{"compound": "monoclinic Br4 Cs2 F2 Ta1", "space_group": "C2/m, no. 12", "method": "PBEsol", "electronic DOS in a window of about ±0.4 eV centered on the Fermi energy [states/eV per atom]": 0.320}
{"compound": "monoclinic ordered Hf₀.₆Zr₀.₂Ti₀.₂Se₂", "space_group": "Cm, no. 8", "system": "nanosheet, 1-layer", "method": "r2SCAN", "IP [eV]": 5.74}
{"compound": "stannite-type Cu₂CdSiTe₄", "system": "As substituting for Cd (As_Cd), on 1 of 4 sublattice sites", "method": "r2SCAN", "a-axis length [Å]": 6.209, "unit-cell parameter c [Å]": 11.64, "doped-site bond distance d_avg, averaged over the 4 nearest neighbours [Å]": 2.826, "volumetric strain based on volume per atom [%]": 0.197}
{"compound": "WC-type NbN", "system": "Pd substituting for Nb (Pd_Nb), on 1 of 18 sublattice sites", "method": "PBEsol", "energy of substitution [eV]": 3.97}
{"compound": "TiAl3-type TaPd₃", "system": "Re substituting for Pd (Re_Pd) (site 1 of 2), on 1 of 27 sublattice sites", "method": "r²SCAN+SOC", "electronic DOS in a window of about ±0.4 eV centered on the Fermi energy [states/eV per atom]": 0.428}
{"compound": "tetragonal In1 Pt1 Rh1 Sc1(100) surface", "space_group": "I4̄m2, no. 119", "system": "t_film = 6.4 Å", "method": "HSE12s", "electronic DOS in a window of about ±0.2 eV centered on the Fermi energy [states/eV per atom]": 0.402}
{"compound": "hexagonal Li1 Nb1 O2", "space_group": "P6₃/mmc, no. 194", "method": "TASK", "calculated largest energy gap near the Fermi level [eV]": 2.436, "calculated energy gap between occupied and unoccupied states [eV]": 1.960}
{"compound": "Ge8SiC", "space_group": "Imm2", "system": "Sb substituting for Si, 1 in 5", "method": "HSE06", "remark": "doubtful: it includes the strain energy of another functional's geometry", "energy of substitution [eV]": 0.89}
{"compound": "CdZnO2", "space_group": "Cmc21", "system": "(110) surface, 9.1 Å film", "method": "HSE12", "remark": "doubtful: the cells may differ in a second way, such as a distortion that only some of them made, so their differences needn't come from the stated change", "calculated bandgap energy [eV]": 2.25}
{"compound": "Pd3CuZn", "space_group": "Cmcm", "system": "(001) surface, 4.0 Å film", "method": "HISS", "WF [eV]": 5.00}
{"compound": "tetragonal Ca1 Ge2 Pt4", "space_group": "P4₂/mnm, no. 136", "method": "r2SCAN", "average volume per atom [Å³/atom]": 17.3}
{"compound": "orthorhombic Ag1 Au3", "space_group": "Cmmm, no. 65", "system": "Li substituting for Ag (Li_Ag), on 1 of 8 sublattice sites", "method": "GAM", "electronic DOS in a window of about ±0.4 eV centered on the Fermi energy [states/eV per atom]": 0.266}
{"compound": "Sc4VRu5", "space_group": "P4/mmm", "method": "HSE06", "electronic DOS in a window of about ±0.4 eV centered on the Fermi energy [states/eV per atom]": 0.395}
{"compound": "monoclinic ordered In₀.₄Ga₀.₆As₀.₈Sb₀.₂", "space_group": "Cm, no. 8", "method": "r2SCAN", "a-axis length [Å]": 7.273, "unit-cell edge length b [Å]": 21.00, "unit-cell parameter c [Å]": 4.196}
{"compound": "Ta5Al3", "space_group": "Fmmm", "system": "neutral B interstitial, 32-atom cell", "method": "PBEsol", "electronic DOS in a window of about ±0.4 eV centered on the Fermi energy [states/eV per atom]": 0.501}
{"compound": "antifluorite Mg₂Ge", "method": "r²SCAN+D3(BJ)", "calculated minimum direct band gap [eV]": 1.714, "expt.": "smallest direct gap = 1.6 eV (fluorite, Γ15 to Γ1 transition, from optical spectra)"}